Measurements on FGdO (phase not stated) find a density of 7.67 g/cm³. With r2SCAN meta-GGA, we obtain for tetragonal FGdO [I4/m] a density of 5.09 g/cm³, an energy above competing phases of 199 meV/atom and a cohesive energy of 6.49 eV/atom.

In the lab, AlP (F-43m) shows a cohesive energy of 193 kcal/mol (four-coordinate structure). In the lab, AlP (cubic, F-43m) shows a density of 2.4 g/cm³ (300 K). With r2SCAN meta-GGA, we obtain for hexagonal AlP [P63] (NM calculation) a density of 2.03 g/cm³ and a cohesive energy of 4.12 eV/atom.

Calculations on tetragonal F6NiPtRb2 [I4/mmm] with r2SCAN+U yield a density of 5.50 g/cm³.

With r2SCAN+U, we obtain for monoclinic F6LiNi2 [C2] a density of 4.07 g/cm³.

Calculations on hexagonal Ba7N2Na [P-6m2] with r2SCAN+rVV10 yield a density of 3.70 g/cm³, a cohesive energy of 3.00 eV/atom and a states at Fermi level of 0.43 per eV per atom.

With r2SCAN+D3, we obtain for orthorhombic BiS3Sb [Pnma] a density of 5.73 g/cm³ and an energy above competing phases of 2 meV/atom.

Calculations on cubic Cs2IInO6 [Fm-3m] with r2SCAN+rVV10 yield a density of 6.85 g/cm³, an energy above competing phases of 240 meV/atom, a cohesive energy of 3.40 eV/atom and a states at Fermi level of 0.13 per eV per atom.

Calculations on monoclinic BeP4SiSr3 [C2] with r2SCAN meta-GGA yield a density of 3.34 g/cm³ and a cohesive energy of 4.04 eV/atom.

Calculations on tetragonal Co2La2O3Se2 [I4/mmm] with r2SCAN meta-GGA yield a density of 6.54 g/cm³, an energy above competing phases of 43 meV/atom and a cohesive energy of 5.61 eV/atom.

Calculations on tetragonal GeLiRh [P4/nmm] with r2SCAN meta-GGA yield a density of 6.05 g/cm³, an energy above competing phases of -13 meV/atom, a cohesive energy of 4.24 eV/atom and a states at Fermi level of 0.20 per eV per atom.

Calculations on trigonal Br7SeTi3 [P3m1] with r2SCAN+rVV10 yield a density of 4.56 g/cm³, an energy above competing phases of -22 meV/atom and a cohesive energy of 3.98 eV/atom.

Calculations on trigonal IrLiS2 [P-3m1] with r2SCAN+rVV10 yield a density of 6.99 g/cm³, an energy above competing phases of 7 meV/atom and a cohesive energy of 4.73 eV/atom.

Calculations on monoclinic CrMgO6Y2 [P21/c] with GGA-PBE yield a density of 5.19 g/cm³, an energy above competing phases of 26 meV/atom, a cohesive energy of 6.17 eV/atom and a states at Fermi level of 0.59 per eV per atom.

Calculations on NaAgMoF6 [P-31c] with r2SCAN+U yield a density of 4.26 g/cm³ and an energy above competing phases of 36 meV/atom.

Calculations on NiP [Pbca] with r2SCAN meta-GGA yield a density of 5.96 g/cm³, an energy above competing phases of 17 meV/atom, a cohesive energy of 4.49 eV/atom and a states at Fermi level of 0.29 per eV per atom.

Calculations on trigonal Al2HTi6 [P-3m1] with r2SCAN meta-GGA yield a density of 4.25 g/cm³, an energy above competing phases of 9 meV/atom, a cohesive energy of 4.53 eV/atom and a states at Fermi level of 0.59 per eV per atom.